Simulation summary

Formula, Space group, System, Theory, Calculated band gap [eV]
aluminum monotelluride, R-3m, ε_biax = +0.75% in the (0001) plane, PBEsol+D3, 0.6